Calculated properties

tetragonal intermetallic BaAg<sub>2</sub>Zn<sub>2</sub> in I4/mmm by TM -> calculated band gap 0.00 eV
tetragonal vanadium selenide V<sub>2</sub>Se in P4/nmm, sheet, 2 layers by HSE06+D3(BJ) -> calculated band gap 0.00 eV
trigonal C<sub>4</sub>SiTaZr<sub>2</sub> in P3m1, (11-20) surface, 8.5 Å film by HSE06 hybrid DFT -> calculated band gap 0.00 eV
tetragonal gallium tin antimonide GaSn<sub>2</sub>Sb in I-42d, (110) surface, 11.2 Å film by HSEsol -> calculated band gap 0.00 eV
BaMg2AuAg in I4mm, (100) surface, 6.7 Å film by HSE06 hybrid DFT -> calculated band gap 0.00 eV
tetragonal intermetallic CaY<sub>2</sub>Au<sub>3</sub> in P4/mmm, (110) surface, 10.1 Å film by r2SCAN+SOC -> calculated band gap 0.00 eV
orthorhombic Cd<sub>3</sub>S<sub>2</sub>Te<sub>3</sub>Zn<sub>2</sub> in Imm2 by HISS -> calculated band gap 1.86 eV
BaSr3Pt4Te4 in C2/m by HSE06 hybrid DFT -> calculated band gap 0.00 eV